According to hybrid DFT (HSE06), a N_Ge-Si_Ge pair in diamond-cubic Ge (ground-state structure at each charge state q) (remark: a charge isn't stable at this strain) has a Fermi level above E_V at which the stable charge state changes between +1 and 0, for a hydrostatic volume change of +1.5% of -0.006 eV, a charge transition level ε(+1/0) relative to the VBM at -2% biaxial strain in the (001) plane, most favorable defect orientation of -0.011 eV, a charge transition level ε(+1/0) relative to the VBM at +2% biaxial strain in the (001) plane, most favorable defect orientation of -0.250 eV, a (+1/0) charge transition level above the VBM at -1% strain under uniaxial stress along [110], most favorable defect orientation of -0.060 eV and a (+1/0) charge transition level above the VBM at +1% strain under uniaxial stress along [110], most favorable defect orientation of -0.080 eV.